Computed values

Task: estimate the DFT-PBEsol result for Cd5S5SeZn (P2) (+3% strain along [001], no Poisson relaxation).
Answer: me* 0.10 m_e

Task: estimate the DFT-r2SCAN result for CoNi2Ru3Si3 (I-4m2).
Answer: E_form 0.02 eV/atom

Q: What does DFT-PBEsol give for GeNi3Pd3Si2 (Pm) ([100] axis strained uniaxially by -3%)?
A: The longest Ni–neighbour distance in the first coordination sphere is 2.832 angstrom and the mean strain normal to the load axis is 1.240 %.

Q: What does DFT-PBEsol give for AlBi2FeO6 (R3) (-1.5% strain along [0001], no Poisson relaxation) (remark: not the ground state; doubtful)?
A: The calculated energy band gap is 0.71 eV.

Q: What does PET-OMat-S (machine-learned potential) give for GaAlN2 (P3m1) (-0.5% biaxial strain in the (0001) plane)?
A: The volume is 11.1 Å3/atom.

Q: What does DFT-PBE give for h-PRuZr (P-62m)?
A: The N(E) within ~0.2 eV of EF is 0.627 states/eV per atom.

Q: What does revPBE+D3(BJ) give for In2Pb (Fm-3m) (same cell size and shape as Mg2Pb)?
A: The average band velocity magnitude at EF is 10.51 10⁵ m/s.

Q: What does GW (G0W0 from PBE) give for marcasite-type FeP2?
A: The calculated minimum direct band gap is 0.957 eV.

Q: What does PET-MAD-S 1.6 (machine-learned potential) give for GeP7Zr4 (Pm)?
A: The isotropic shear modulus μ (Hill approximation) is 75.80 GPa, the polycrystalline Young's modulus (Hill) is 188.3 GPa, the Poisson's ratio νH in the Hill approximation is 0.242, the longitudinal wave velocity of the polycrystalline aggregate is 6.485 km/s, the shear sound speed (polycrystalline) is 3.784 km/s and the θD from elastic constants is 485.0 K.

Q: What does Stillinger-Weber (force field) give for SZn (P3m1) (ε_biax = +2.4% in the (0001) plane, all other strains zero)?
A: The E_strained − E_unstrained is 10.91 meV atom⁻¹ and the direction-averaged in-plane stress σip (positive for tension) is 3.595 GPa.

Q: What does GW (G0W0 from PBE) give for ordered Ge0.25Si0.75 (R3m) (ε_biax = +1.5% in the (0001) plane)?
A: The calculated minimum direct band gap is 1.267 eV.

Q: What does DFT (LDA) give for NaBrF (I4/mmm) (at 3 GPa)?
A: The relative volume change is -6.665 %.

Q: What does DFT-PBEsol give for ordered LiCl0.75Br0.25 (C2/m) (ε_biax = +1.2% in the (010) plane)?
A: The longest Li–neighbour distance in the first coordination sphere is 2.668 angstrom and the strain perpendicular to the (010) plane is -0.636 %.

Q: What does DFT-PBE give for Ag2Au5 (R-3m) (ε_biax = +1.5% in the (0001) plane, all other strains zero)?
A: The average nearest-neighbor distance ⟨dNN⟩ is 2.954 angstrom, the shortest Au nearest-neighbour distance is 2.947 angstrom and the longest Au–neighbour distance in the first coordination sphere is 2.984 angstrom.

Task: estimate the PBE+D3(BJ) result for YAlB2N4 (P3m1).
Answer: volume 9.5 Å3/atom

Task: estimate the EAM (force field) result for AlW6 (Fmmm).
Answer: bulk elastic modulus 224 GPa

Task: estimate the PET-OMat-S (machine-learned potential) result for Ba3HfTi2O9 (Pmm2) (-2.4% biaxial strain in the (100) plane).
Answer: volume 13.5 Å3/atom

Task: estimate the DFT (LDA) result for BInP2 (R3m) (remark: doubtful).
Answer: N(E) within ~0.2 eV of EF 0.108 states/eV per atom

Task: estimate the AM05 result for ordered Cd0.125Zn0.875O (Amm2).
Answer: me* 0.12 m_e

Task: estimate the DFT (LDA) result for AlB5P6 (P-62m).
Answer: calculated energy band gap 0.37 eV

Q: What does DFT-PBEsol give for MgCd2ZnSe4 (Cm) (on the lattice of MgCd2ZnS4)?
A: The average nearest-neighbor distance ⟨dNN⟩ is 2.425 angstrom and the avg. NN distance at the Se site (4 neighbors) is 2.479 angstrom.

Q: What does DFT-r2SCAN give for Sr2HfMnO6 (P4/mmm) (remark: not the ground state)?
A: The maximum local spin moment is 2.924 Bohr magnetons.

Task: estimate the GFN1-xTB (tight binding) result for a sheet of B2PN (-1.5% biaxial strain in its plane).
Answer: lowest zone-centre optic mode frequency (negative when imaginary) -198.3 1/cm

Task: estimate the DFT-PBEsol result for α-N4Si3 (ε_biax = -0.8% in the (0001) plane).
Answer: low-frequency dielectric constant 8.2
In experiments on unstrained N4Si3 (α, P31c), the static permittivity is 7.68 (CVD, at 35 GHz, density 3.15 g/cm3).

Q: What does DFT (LDA) give for Zr2CN (Pm)?
A: The E_form is -1.48 eV/atom.

Q: What does DFT-PBEsol give for Fe5Ni3 (C222) (-1% biaxial strain in the (001) plane)?
A: The magnetic moment per atom is 1.79 μ_B/atom.
Experiment gives unstrained Fe0.625Ni0.375 (alloy) a saturation moment per atom of 1.914 μB (2 K, mean moment, mainly fcc).

Q: What does DFT-PBEsol give for BaLi2S2 (P-3m1)?
A: The bulk elastic modulus is 42 GPa.

Task: estimate the DFT-PBE result for BiInPt6 (P4/mmm) ([001] axis strained uniaxially by +0.75%).
Answer: unit cell dimension a 4.090 angstrom, c lattice constant 8.286 angstrom, crystal density 17.90 g/cm^3, average nearest-neighbor distance ⟨dNN⟩ 2.868 angstrom, shortest Bi nearest-neighbour distance 2.892 angstrom and longest Bi–neighbour distance in the first coordination sphere 2.964 angstrom

Task: estimate the PBE+D3(BJ) result for BiCa2CuO4 (P4/mmm).
Answer: N(E) within ~0.2 eV of EF 0.200 states/eV per atom

Task: estimate the DFT-r2SCAN result for InTaSb2O (C2/m) (at 12 GPa) (remark: doubtful).
Answer: N(E) within ~0.2 eV of EF 0.067 states/eV per atom

Q: What does DFT-PBE give for CHfN2Nb2 (P3m1)?
A: The N(E) within ~0.2 eV of EF is 0.421 states/eV per atom.

Q: What does DFT-PBE give for GeN8Si4Sn (Pm)?
A: The orientationally averaged effective hole mass (harmonic average) is 1.234 m_e.